DFT results

At the r2SCAN level, CoAuBi3 in P21/m shows a lattice constant a of 7.769 Å, a lattice constant b of 4.045 Å, a lattice constant c of 7.979 Å, a density of 11.83 g/cm³, a mean distance to the nearest neighbour of 2.730 Å and a β of the conventional cell of 98.70 °. According to r2SCAN, Ba3FeBi2O9 in P-3m1 (at 3 GPa) has a lattice constant a of 5.900 Å, a lattice constant c of 7.253 Å, a density of 7.821 g/cm³, a mean distance to the nearest neighbour of 2.232 Å, a shortest distance from Fe to its first shell of neighbours of 1.998 Å and a longest distance from Fe to its first shell of neighbours of 1.998 Å.